{"compound": "adsorbed Co(CO)4 on Co/Si-terminated CoSi2(110)", "method": "rev-vdW-DF2", "remark": "a pose with a barely broken bond is lower; some starts fell apart, so it may be short-lived", "shortest adsorbate-to-substrate Co–Si bond distance [Å]": 2.42, "shortest adsorbate-to-substrate C–Co bond distance [Å]": 2.04, "shortest adsorbate-to-substrate C–Si bond distance [Å]": 2.13, "shortest adsorbate-to-substrate O–Co bond distance [Å]": 2.12, "longest intra-adsorbate Co-C bond length [Å]": 1.88, "longest intra-adsorbate C-O bond length [Å]": 1.21}
{"compound": "CoCp(CO)2 adsorbed on bare NiSi(010), in the setting Pnma, whose b is the shortest axis", "system": "coverage 0.89 per nm², intact", "method": "rev-vdW-DF2", "remark": "may include a relaxation of the slab itself; partly dissociated, with a bond stretched by over 18%; the thin slab distorts; the surface is metastable, as it has a lower form; a bond of the surface opens", "shortest Co(adsorbate)-Si(surface) bond length [Å]": 2.25}
{"compound": "Co(CH2CHCH2)(CO) adsorbed on Co/Si-terminated CoSi(100) precovered with 12.8 Si per nm²", "system": "1.17 nm² cell", "method": "rev-vdW-DF2", "shortest adsorbate-to-substrate Co–Si bond distance [Å]": 2.28, "shortest adsorbate-to-substrate C–Si bond distance [Å]": 1.93, "longest intra-adsorbate Co-C bond length [Å]": 2.13, "d_max(C-C) within the adsorbate [Å]": 1.51, "r(C–O) within the adsorbate [Å]": 1.16}
{"compound": "CoCp(CO)2 adsorbed on dried amorphous SiO2, with strained, exposed Si and 1.4 free OH per nm²", "system": "coverage 0.69 per nm², intact", "method": "r²SCAN+rVV10", "remark": "one small patch, and a learned potential made the glass; the surface is metastable, as it has a lower form; at best metastable, as a reacted form is lower in r2SCAN+rVV10", "shortest Co(adsorbate)-Si(surface) bond length [Å]": 2.62, "largest adsorption-induced change in Co-C bond length [Å]": 0.022}